Computed values

Q: What does r2SCAN give for a Zn atom (bonded to 4 O; 3.83 Å from the defect) at an O vacancy holding one H (charge -1; as H on metal; the missing O was bonded to 2 Ga and 1 Zn; nearest metals Ga at 1.6 Å, Zn at 1.7 Å, Ga at 2.1 Å, Ga at 3.1 Å and Zn at 3.5 Å) in amorphous InGaZnO$_{4}$ generated with a cooling rate of 3 K/ps (remark: not checked against measurements; a learned potential made the glass; it may ionize in a larger cell; metals trap two of the electrons, and in HSE06 such forms are almost never as stable as charge +1; without the cell's charged background, about 0.2 eV higher per unit of positive charge; with the core hole its sign may differ)?
A: The Zn 1s BE shift (initial state only) vs. mean Zn BE of the defect-free film is -0.35 eV and the initial-state Zn 1s core-level shift (CLS) from the same atom's binding energy in the pristine structure is 0.02 eV.